| compound | system | functional | remark | Eb (positive if bound) vs. F_i at a depth of 7.5 Å in Ge, at EF = Ev(Ge) [eV] | Eb (relative to F_i at 7.5 Å depth in Ge, EF = EV + Eg/2 of Ge, positive if bound) [eV] | BE vs. interstitial F at depth 7.5 Å in Ge (EF at Ge CB edge, positive = bound) [eV] |
|---|---|---|---|---|---|---|
| a Ge dangling bond (backed by three Ge) with added F near the interface of GeO2 on Ge(001) | 0.8 Å into the Ge from interface 1 | DFT-HSE06 | one site in one model; the site was built around H, so may be tight; a lower structure may be missing; not checked against measurements | 1.85 | 1.45 | 0.79 |